First-principles data

At the r2SCAN+rVV10 level, ZnEt2 adsorbed on fluorinated bixbyite Y2O3(111), with 9.3 F per nm² (coverage 0.52 per nm², intact) (remark: one of several forms of this termination) shows a shortest bond from adsorbate C to surface Y of 2.99 Å, a shortest bond from adsorbate H to surface Y of 2.46 Å, a shortest bond from adsorbate Zn to surface O of 2.06 Å and a largest change in Zn-C bond length on adsorption of 0.066 Å.